Computed values

compound  symmetry  case  theory  remark  result
interstitial O in amorphous InGaZnO4 of low density (5.53 g/cm³)  -  -  r²SCAN  a learned potential made the glass; not checked against measurements; it may sooner change its charge at some sites; a lower hop is often missed  standard deviation over sites of the lowest single-hop barrier (charge -2, the spare oxide ion moves on) 0.33 eV
(2×1)-reconstructed Si(100) surface with each dimer atom capped by one Cl  -  C atom (in C4H11O3P; bonded to 2 H, C and P) of reacted BuPO3H2 (bonded to the surface, from which Cl came loose), θ = 0.42 nm⁻²  PBEsol ΔSCF on r²SCAN+rVV10 geometries  its lab check passed, but had no case like this; other products may be lower  EB(C 1s) (adsorbate-free surface E_vac = 0, calibrated to one experimental line) 291.12 eV
the reaction AlH(CH3)2* → AlH(CH3)* + CH3* on Al/Rh-terminated RhAl(110) precovered with 15.8 Rh per nm²  -  1.01 nm² cell  optB88-vdW//rev-vdW-DF2  the same calculation in rev-vdW-DF2 missed its lab check on clean surfaces' barriers; a bond is so stretched that an adsorbate may be little more than its pieces; a pose with a barely broken bond is lower; an adsorbed state may be short-lived; the barrier may be far too high, as the top wasn't joined to the reactant; no saddle, as the path falls straight to the products  proposed-path E_max relative to infinitely separated product adsorbates 0.61 eV
hexagonal lanthana  P3̄m1  Co substituting for La, total magnetic moment 4 μB for q = 0 and 3 μB for q = -1  HSE  such values missed their lab check  luminescence band width at 0 K for capture of an electron by the defect with charge 0 0.55 eV
reaction Ru(C2H5)Cp(CO)2* → Ru(C2H5)Cp(CO)* + CO* on Ru(10-11)  -  -  rev-vdW-DF2  the saddle is mainly another motion than the bond's breaking  ZPE difference between transition state and initial state 0.05 eV
Zn single atom on a free-standing 1H-MoSe₂ monolayer with a single O-for-Se substitution in the top Se layer  -  -  r²SCAN+rVV10  not checked against measurements  ΔE‡ for downward passage through the sheet, relative to the landing site on the upper face 3.52 eV; ΔE‡ for upward passage through the sheet, relative to the landing site on the lower face 3.24 eV
F on O's site in amorphous In-Zn oxide (In:Zn = 5:1)  -  at an O site originally bonded to In at 2.04 Å, In at 2.06 Å, In at 2.08 Å  HSE06 (relaxed in HSE06)  a learned potential made the glass; not checked against measurements; one site in one model; one of its charges may have a lower form; the ion has left its site, so it's more like an interstitial near a neutral vacancy; it settled at another place or with other bonds  transition level (+/-) below Ec -0.92 eV
H_i defect in amorphous In-Ga-Zn oxide, cation ratio In:Ga:Zn = 1:4:1  -  -  DD-PBE0  a learned potential made the glass; the activation energy is too high, to judge by measurements  standard deviation over samples of the barrier to long-range migration out of the deepest site, charge state +1 0.11 eV
amorphous GaZnO_x (Ga/Zn = 5/1)  -  O atom (bonded to 3 Ga; to 3 Ga and 1 Zn without the defect; 3.72 Å from the defect) at interstitial H (charge -1; as H on metal; nearest metals Ga at 1.5 Å, Zn at 2.0 Å, Ga at 3.0 Å, Ga at 3.3 Å and Ga at 3.3 Å)  r²SCAN  not checked against measurements; a learned potential made the glass; usually not the lowest form at this charge; includes a lasting rearrangement of the glass; without the cell's charged background, about 0.2 eV higher per unit of positive charge; with the core hole its sign may differ  initial-state contribution to the O 1s binding energy shift from the average over O atoms in the defect-free film -0.30 eV; O 1s binding energy shift in the initial-state approximation, relative to the same atom without the defect -0.46 eV
interstitial carbon close to the interface of Al₂O₃ with the (0001) face of 4H-SiC  -  4.0 Å from interface 2 on the amorphous Al₂O₃ side, C face (0001̄) of 4H-SiC, q = +2: 1 Al + 2 O bonds, q = -4: 5 Al bonds  HSE  one site in one model; its depth differs with its charge  integrated spin density in charge state -1 1 Bohr magnetons; shortest bond length of the C atom, to O, charge state -1 1.402 Å; IAO charge on the carbon atom (q = -1) -0.50 e; Hirshfeld spin on the main spin-bearing atom, C, q = -1 0.59 Bohr magnetons
Zr(N(CH3)2)4 adsorbed on Al-terminated D023-ZrAl3(110)  -  -  detailed balance with unit sticking on optB88-vdW//rev-vdW-DF2  the same calculation in rev-vdW-DF2 missed its lab check on binding energies  base-10 logarithm of the desorption rate constant in s⁻¹ at 200 °C -3.8; base-10 logarithm of the desorption rate constant in s⁻¹ at 300 °C 0.9; base-10 logarithm of the desorption rate constant in s⁻¹ at 400 °C 4.2
O vacancy in the interfacial region between Al₂O₃ and the In-terminated InP(001) substrate  -  0.7 Å into the amorphous Al2O3 from interface 2, the lower cation-terminated (001) face of InP against Al2O3, at a site bonded to 2 Al + 1 In  HISS  one site in one model; a metastable level in HSE06; the same calculation in HSE06 missed its lab check  +1/0 CTL relative to the InP VBM 0.18 eV
amorphous InZnO_x (In/Zn = 1/5)  -  Zn atom (bonded to 4 O at 1.98 to 2.03 Å), pristine, quenched model 5  r²SCAN  such values missed their lab check; a learned potential made the glass  ⁶⁷Zn C_Q 21.4 MHz; ηQ 0.57
adsorbate-free W (110) facet  -  C atom (bonded to H and 2 C, and to 2 W of the surface; C-C 1.46 to 1.47 Å, C-surface W 2.43 to 2.45 Å; one of 2 alike) of intact adsorbed PhSH, θ = 0.88 nm⁻²  r²SCAN ΔSCF on r²SCAN+rVV10 geometries  not checked against measurements; at best metastable, as a reacted form is lower  core-level C 1s binding-energy shift (relative to C bonded to H and 2 C in gaseous PhSH, which has several such atoms, after adding the adsorbate-free surface's work function) -0.63 eV; initial-state part of the C 1s shift (relative to C bonded to H and 2 C in gaseous PhSH, which has several such atoms, after adding the adsorbate-free surface's work function) 2.17 eV; final-state (screening) part of the C 1s shift (relative to C bonded to H and 2 C in gaseous PhSH, which has several such atoms, after adding the adsorbate-free surface's work function) -2.80 eV
reaction MoCp(CO)2(NO)* → MoCp(CO)(NO)* + CO* on Mo(110) precovered with 9.1 CO per nm²  -  cell cross-section 1.75 nm^2  harmonic transition-state theory on optB88-vdW//rev-vdW-DF2  the same calculation in rev-vdW-DF2 missed its lab check on clean surfaces' barriers; an adsorbed state may be short-lived; the barrier may be too high, as the path starts above the reactants' lowest state; may be too fast, as any rise to the separated fragments isn't counted  decadic logarithm of the forward rate coefficient in s⁻¹ at 200 °C -3.3; decadic logarithm of the forward rate coefficient in s⁻¹ at 300 °C -0.3; decadic logarithm of the forward rate coefficient in s⁻¹ at 400 °C 1.8
CuZn(111) surface  Pm3̄m  Zn atom 0.50 Å below the topmost atom on the Cu-terminated side of a relaxed 16.9 Å thick (1×1) slab, other side Zn-terminated, cleaved between planes 0.84 Å apart  r²SCAN  may depend on the slab's thickness  outward relaxation relative to the bulk-terminated position 0.07 Å; lateral atomic relaxation from the bulk-truncated position 0.00 Å; net Bader charge 0.13 e; closest Zn-Cu contact 2.435 Å
monoclinic hafnia  P2₁/c  complex formed by Sc substituting for Hf and Si substituting for Hf, charge -2, C1 symmetry, atom: the defect's Si, with 3 O as neighbours  r²SCAN  -  maximum eigenvalue of the atom's 3×3 on-site Hessian block (all other atoms frozen) 33.9 eV/Å²; self-force constant along the middle principal axis with the rest of the lattice frozen 28.4 eV/Å²; lowest eigenvalue of the single-atom Hessian (all other atoms frozen) 20.2 eV/Å²
gas-phase reaction MoCp2 + SiH3NHSiH3 → MoH(N(SiH3)2)Cp2  -  second reactant: a molecular model of an imide bridge; surface modeled: silicon nitride  ωB97M-V//ωB97X-D3(BJ)  not checked against measurements  H(TS) − H(separated reactants) at 298 K on the triplet (S = 1) surface 132.1 kJ/mol
(2×1)-reconstructed Ge(100) surface with one OH/H pair on every dimer and all OH on the same side of the row  -  etch step (*Ge)2(*GeH)Ge(OH) + H2O(g) → (*Ge)(*GeH)Ge(OH)2 + *GeH (H2O breaking the Ge-Ge back bond), Ge site (starting bonds O 1.80, Ge 2.44, Ge 2.45, Ge 2.52 Å) whose 2.45 Å bond is broken, cell area 1.28 nm²  RPBE//r²SCAN+rVV10  r2SCAN+rVV10 missed its lab check on barriers  E(TS) − E(adsorbed reactants) 1.76 eV; TS energy relative to isolated reactants 1.47 eV; backward barrier 0.77 eV
aluminum  Fm3̄m  Ru on one Al site paired with F displaced from the center of a second, vacant Al site, 108-site supercell, pair separation 3.42 Å, lattice-site separation 2.82 Å, 1 common host neighbor, F coordinated by 3 Al  RPBE on rescaled r²SCAN geometries  the same calculation in r2SCAN missed its lab check on indium's pairs in Cu and Ag; may include binding to the vacancy beside F; may not be converged with the k-mesh  binding energy Eb (positive values indicate an attractive interaction) -0.030 eV
interstitial O near the interface of amorphous HfO2 on amorphous InGa3Zn2O8  -  5.9 Å into the amorphous InGa3Zn2O8 from interface 1, bonded to 1 Ga + 1 O + 1 Zn at charge 0, bonded to 3 Ga at charge -2  HSE  one site in one model; the defect moves or rebonds away from this site; its depth differs with its charge; this method missed its lab check  isotropic hyperfine coupling constant A_iso of the 17O nucleus with the most spin density, charge state -1 -61.0 MHz
amorphous GaZnO_x (Ga/Zn = 2/1)  -  O atom (bonded to 2 Ga and 2 Zn; 3.68 Å from the defect) at an O vacancy holding two H (charge 0; as two H on metals; the missing O was bonded to 2 Ga and 2 Zn; nearest metals Ga at 2.2 Å, Ga at 2.4 Å, Zn at 2.5 Å, Zn at 2.6 Å and Ga at 3.6 Å)  HSE06 on r²SCAN geometries  such values missed their lab check; a learned potential made the glass  ¹⁷O NMR quadrupolar coupling parameter C_Q -2.36 MHz
diamond (carbon)  -  complex formed by a substitutional Ge atom and a substitutional S atom, charge -1, spin 1/2, about Cs symmetry, nucleus: Ge with 3 C at 1.77 to 1.78 Å and 1 S at 1.98 Å, part of the defect, 2.71 Å from the atom with the most spin  HSE  the isotropic part lacks core polarization  ⁷³Ge principal hyperfine coupling constant of smallest magnitude -14.0 MHz; principal HFCC A(⁷³Ge), intermediate in magnitude -14.4 MHz; principal component of A(⁷³Ge) with the largest absolute value -15.2 MHz
amorphous Ga2O3  -  Ga atom (bonded to 4 O; 3.64 Å from the defect) at an O vacancy (charge 0; the missing O was bonded to 3 Ga; nearest metals Ga at 1.6 Å, Ga at 1.6 Å, Ga at 2.7 Å, Ga at 3.1 Å and Ga at 3.6 Å)  HSE06 on r²SCAN geometries  such values missed their lab check; a learned potential made the glass  ⁷¹Ga quadrupolar coupling constant C_Q 27.3 MHz